Simulation summary

According to r2SCAN+rVV10, the band of the Si-O stretch of O bonded to Mg and Si (one mode per cell) at the reacting site after the step O-SiMe3* + MgCp2 → O-Mg(C5H5)* + Si(C5H5)Me3 (earlier: SiMe3(NMe2) binds at O-H and loses NMe2 as HNMe2) on hydroxylated α-cristobalite SiO2(101) (single silanols, 4.9 OH/nm²) (cell area 1.6 nm²) (remark: not checked against measurements; the product may have lower forms) has an IR band intensity per simulation cell (electric field along the surface normal) of 220 km/mol.
According to HSE06 on r2SCAN geometries, an O atom (neighbours Zn at 1.92 Å (which has 3 O), Zn at 1.93 Å (4 O), Zn at 1.95 Å (4 O), Zn at 2.08 Å (5 O); 3.52 Å from the defect) at an O vacancy holding one H (charge 0; as H on metal; the missing O was bonded to 1 Ga and 3 Zn; nearest metals Zn at 1.7 Å, Zn at 2.0 Å, Zn at 2.1 Å, Ga at 2.2 Å and Zn at 3.3 Å) in a-GaZnO (Ga:Zn = 1:2) (remark: a learned potential made the glass; this form is never the stable one in HSE06) has a s-channel spin population in the atom's projector augmented-wave sphere of 0.006 electrons and a p-orbital spin population in the atom's PAW sphere of 0.046 electrons.
At the rev-vdW-DF2 level, CH2CCH2 on CH3C-precovered Ir(111) (6.2 CH3C/nm²) (surface cell area 1.61 nm²) (remark: this method missed its lab check on clean surfaces) shows an adsorption energy (negative values indicate binding) of -1.76 eV.
According to r2SCAN on HSE06 geometries, the Ge_{Y}–Ca_{Y} center in cubic yttria [#206] (charge +2, spin 1, on the Y site with 6 O at a mean 2.28 Å and the Y site with 6 O at a mean 2.28 Å, about C1 symmetry, nucleus: O with 1 Ge at 1.78 Å, 2 Y at 2.46 to 2.64 Å and 1 Ca at 2.68 Å, 3.08 Å from the atom with the most spin) (remark: in a test radical the isotropic part was over 25% off the all-electron value) has an isotropic part of the ¹⁷O hyperfine tensor of -5.22 MHz and an A_dip(¹⁷O) (A∥ = A_iso + 2A_dip) of -5.30 MHz.
According to HSE06//r2SCAN+rVV10, initially bare α-Al2O3(1-102), after replacing 1.6 O per nm² by S (1.22 nm² surface cell) has a vacuum level shift relative to the unmodified surface, referenced to the electrostatic potential deep in the slab of 0.75 eV.
At the r2SCAN+rVV10//rev-vdW-DF2 level, (CH3)2NNH2 adsorbed on Mo(110) precovered with 10.7 O per nm² (1.12 nm² cell) (remark: the same calculation in rev-vdW-DF2 missed its lab check on clean surfaces; the layer rearranges into a higher form than its reference, and a lower one may exist; the layer has a lower arrangement that the search missed) shows an adsorption energy (negative values indicate binding) of -2.12 eV and a change in adsorbate binding energy from the clean surface (positive = weakened, negative = strengthened) of -0.15 eV.
According to r2SCAN+rVV10, zinc blende AlN with Mg on 12.5% of the cation sites and Ge on 12.5% of the cation sites (stress-free, one quasi-random Al36Mg6Ge6N48 cell) has an effective CN of Al of 3.9, an average bond length lav of Al of 1.891 angstrom, an effective CN of Ge of 3.9, an average bond length lav of Ge of 1.874 angstrom, an effective CN of Mg of 4.0 and an average bond length lav of Mg of 2.035 angstrom.
At the HSE06 on r2SCAN geometries level, an O atom (bonded to 4 In; to 2 In and 1 Ga without the defect; 1.73 Å from the defect) at an O vacancy (charge +2; the missing O was bonded to 4 In; nearest metals In at 2.0 Å, In at 2.3 Å, In at 2.5 Å, In at 2.6 Å and In at 3.1 Å) in amorphous In-Ga-Zn oxide (In:Ga:Zn = 4:1:1) (remark: such values missed their lab check; a learned potential made the glass; includes a lasting rearrangement of the glass) shows a ¹⁷O quadrupolar coupling constant C_Q of 3.93 MHz.
According to DFT-HSE06, the point defect Co_{Al} in aluminum nitride (AlN) (charge 0, spin 2, about Cs symmetry, nucleus: Al with 4 N at 1.88 to 1.90 Å, 3.12 Å from the atom with the most spin, mean of 2 alike) (remark: the isotropic part lacks core polarization) has a ²⁷Al isotropic hyperfine coupling constant of 1.28 MHz and an axial part b of the aluminum-27 hyperfine interaction (A∥ = A_iso + 2b) of 0.65 MHz.
According to DFT-r2SCAN, an O atom (bonded to 1 In and 2 Ga; 2.37 Å from the defect) at interstitial H (charge -1; as a hydroxyl; nearest metals Ga at 2.4 Å, Zn at 2.4 Å, Ga at 2.5 Å, Ga at 2.5 Å and In at 2.8 Å) in amorphous In-Ga-Zn oxide (In:Ga:Zn = 1:4:1) (remark: not checked against measurements; a learned potential made the glass; metals trap two of the electrons, and in HSE06 such forms are almost never as stable as charge +1; without the cell's charged background, about 0.2 eV higher per unit of positive charge; with the core hole its sign may differ) has an initial-state O 1s core-level shift (CLS) from the mean O binding energy in the defect-free film of -0.47 eV and a ΔEB(O 1s, initial state) with respect to the same site in the defect-free cell of -0.12 eV.
At the LAK on r2SCAN geometries level, a Zn atom (bonded to 4 O; 3.72 Å from the defect) at an O vacancy (charge +2; the missing O was bonded to 4 In; nearest metals In at 1.7 Å, In at 2.5 Å, In at 2.7 Å, In at 2.7 Å and Zn at 3.5 Å) in amorphous In-Zn oxide (In:Zn = 1:1) (remark: such values missed their lab check; a learned potential made the glass; the structure isn't a minimum in HSE06) shows a zinc-67 quadrupolar coupling C_Q of -28.9 MHz.
At the DFT-r2SCAN level, an O atom (bonded to 1 In and 3 Zn; 3.88 Å from the defect) at interstitial H (charge -1; as a hydroxyl; nearest metals Zn at 2.4 Å, Zn at 2.6 Å, In at 2.7 Å, In at 2.8 Å and In at 2.8 Å) in amorphous In-Zn oxide (In:Zn = 2:1) (remark: not checked against measurements; a learned potential made the glass; it may ionize in a larger cell; metals trap two of the electrons, and in HSE06 such forms are almost never as stable as charge +1; without the cell's charged background, about 0.2 eV higher per unit of positive charge; with the core hole its sign may differ) shows an initial-state O 1s core-level shift (CLS) from the mean O binding energy in the defect-free film of -0.22 eV and a ΔEB(O 1s, initial state) with respect to the same site in the defect-free cell of 0.12 eV.
At the HSE06 (partly with r2SCAN force constants) + T-matrix and Boltzmann transport level, the point defect Sn_{As} in indium arsenide (InAs) (net charge: +1, unpaired electrons: 2, free-carrier scattering omitted) (remark: the same calculation in r2SCAN missed its lab check on dopants that give free carriers; the defect's scattering is probably a little low; leaves out scattering by the defect's spin or reorientation; rough, as its electronic state depends on the k-points) shows a 300 K lattice thermal conductivity at a defect density of 1E17 cm-3 of 27.2 W/m-K, a phonon heat conductivity for 1 × 10¹⁸ defects per cubic centimetre at 300 K of 26.4 W/m-K, a phononic thermal conductivity at 300 K with 1 × 10¹⁹ defects per cubic centimetre of 21.9 W/m-K, a phonon thermal conductivity at 300 K and a defect density of 1 × 10²⁰ cm⁻³ of 12.7 W/m-K and a kL (300 K, defect conc. 1e21 cm⁻³) of 5.44 W/m-K.
At the rev-vdW-DF2 level, CoCp(CO)2 adsorbed on Si-terminated CoSi2(111) precovered with 2.7 N(CH3)2 per nm² (surface cell area 1.49 nm²) shows a shortest Co–Si bond length between adsorbate and surface of 2.40 angstrom, a shortest cobalt-cobalt bond from adsorbate to surface of 2.67 angstrom, a shortest C–Co bond length between adsorbate and surface of 1.82 angstrom, a maximum Co-C bond length within the adsorbate of 2.16 angstrom, a longest C-C bond length in the adsorbate of 1.45 angstrom and a maximum C-O bond length within the adsorbate of 1.20 angstrom.
At the r2SCAN ΔSCF on r2SCAN+rVV10 geometries level, a C atom (in C5HF6O2; bonded to O and 2 C; one of 2 alike) of reacted hexafluoroacetylacetone (enol) (split into C5HF6O2 (on Zn) and H (on O)) on wurtzite ZnO(10-10) hydroxylated to 3.0 terminal and 3.0 bridging OH plus 3.0 adsorbed H2O per nm² (adsorbate coverage of 0.75 per nm²) (remark: not checked against measurements; other products may be lower) shows an initial-state part of the C 1s shift (relative to C bonded to O and 2 C in gaseous Hhfac, a mean over 2 such atoms) of -0.81 eV.
At the r2SCAN on HSE06 geometries level, the point defect Hg_{Ge} in rutile germania [#136] (charge 0, spin 1, about D2h symmetry, nucleus: Ge with 6 O at 1.87 to 1.89 Å, 3.47 Å from the atom with the most spin, mean of 4 alike) shows a nuclear quadrupole coupling constant CQ of ⁷³Ge of 12.8 MHz and a spin-up minus spin-down electron count in the atom's Voronoi cell of -0.001 electrons.
At the transition-state theory on PBEsol level, a single manganese adatom at the B-type step edge, with its triangular microfacet, on ruthenium (0001) (remark: the same calculation in r2SCAN+rVV10 missed its lab check on barriers; the search for paths was incomplete; a saddle lies slightly off the traced path) shows a hop frequency per pathway for crossing the descending step at 25 °C of 14 s⁻¹, a hop frequency per pathway for crossing the descending step at 100 °C of 2600 s⁻¹, a hop frequency per pathway for crossing the descending step at 250 °C of 960000 s⁻¹ and a hop frequency per pathway for crossing the descending step at 400 °C of 2.6e+07 s⁻¹.
According to transition-state theory with Eckart tunneling on PW6B95-D3(BJ)//ωB97X-D3(BJ), the gas-phase abstraction from the tantalum complex Ta(N(CH3)2)5 by CH3, yielding Ta(CH3NCH2)(N(CH3)2)4 and CH4 (remark: not checked against measurements) has a log₁₀ of the rate coefficient in cm³ molecule⁻¹ s⁻¹ at 100 °C in the high-pressure limit of -15.5, a log₁₀ of the rate coefficient in cm³ molecule⁻¹ s⁻¹ at 200 °C in the high-pressure limit of -15.1, a log₁₀ of the rate coefficient in cm³ molecule⁻¹ s⁻¹ at 300 °C in the high-pressure limit of -14.7 and a log₁₀ of the rate coefficient in cm³ molecule⁻¹ s⁻¹ at 400 °C in the high-pressure limit of -14.4.
At the DFT-r2SCAN level, C on O's site next to Si on Hf's site in HfO2 [Pca21] (charge +2, at a 4-fold site of O, C1 symmetry, local vibrational mode: the highest of 3, shared by the defect's C and Si) (remark: the structure may be metastable in r2SCAN) shows a kinetic energy distribution (KED) fraction for the C atom in the defect of 0.60, a kinetic energy distribution (KED) fraction for the Si atom in the defect of 0.18, a modal KE fraction (O neighbour, 1.46 Å from defect C) of 0.10, a modal KE fraction (O neighbour, 1.64 Å from defect Si) of 0.07 and a modal KE fraction (O neighbour, 1.56 Å from defect C) of 0.03.
According to r2SCAN+rVV10 with HSE06 band edges, the point defect Ru_{Al} in cubic Al4Sb3As [#215] (ordered structure, atoms exchanged with the bulk elements) (remark: not checked against measurements) has a formation energy (EF = Eg/2) of 2.46 eV and a most stable charge state with the Fermi level at midgap of 0.00 e.
According to ωB97M-V/SMD//B3LYP-D4, the Si–N scission of a water-solvated silicon nitride cluster (Si(OH)F2-NHSiH3) by H3PO4 in combination with the H3O⁺ cation (with 3 extra water molecules treated explicitly, 1 mol L⁻¹ preassembled etchant, via an associative pathway) (remark: this method missed its lab check; no saddle was found, so a constrained structure stands in for it) has a G(TS3, Si-N breaking) − ΣG(isolated reactants) at 25 °C of 21.4 kJ mol⁻¹.
According to HSE06 on r2SCAN geometries, a hydroxyl's H at interstitial H (charge +1) in a-InZnO (In:Zn = 1:2) (remark: such values missed their lab check, which had only other elements; a learned potential made the glass; some sites aren't minima in HSE06; some sites include a lasting rearrangement of the glass) has an absolute ²H quadrupole coupling constant C_Q, averaged over the 9 sites where the attached O is coordinated by 1 In and 2 Zn of 0.258 MHz and a mean abs(C_Q) of ²H over 6 sites where the attached O is coordinated by 3 Zn of 0.183 MHz.
At the DFT-r2SCAN level, an O atom (bonded to 4 Zn; 3.24 Å from the defect) at an O vacancy holding one H (charge +1; as H on metal; the missing O was bonded to 1 Ga and 3 Zn; nearest metals Ga at 1.8 Å, Zn at 2.1 Å, Zn at 2.6 Å, Zn at 2.8 Å and Ga at 3.2 Å) in a-GaZnO (Ga:Zn = 1:5) (remark: not checked against measurements; a learned potential made the glass; without the cell's charged background, about 0.2 eV higher per unit of positive charge; with the core hole its sign may differ) shows an initial-state O 1s core-level shift (CLS) from the mean O binding energy in the defect-free film of 0.04 eV and a ΔEB(O 1s, initial state) with respect to the same site in the defect-free cell of 0.25 eV.
At the binary-encounter-Bethe (BEB) theory on G0W0 levels//ωB97X-D3(BJ) level, gaseous SnCl3(StBu) (name: (tert-butanethiolato)trichlorotin) (remark: not checked against measurements) shows an electron energy at the ionization cross section maximum of 68 eV.